- HgSnSe [No. 67], -1% biaxial strain in the (001) plane: HISS+SOC density of states within about 0.2 eV of the Fermi level 0.100 states/eV per atom
- Hf₄CN₂ [No. 119]: rev-vdW-DF2 density of states within about 0.2 eV of the Fermi level 0.577 states/eV per atom
- Ta₃Nb₂ [No. 166]: DFT (LDA) density of states within about 0.2 eV of the Fermi level 1.269 states/eV per atom
- AgCu₂ [No. 140]: hybrid DFT (HSE06) density of states within about 0.2 eV of the Fermi level 0.227 states/eV per atom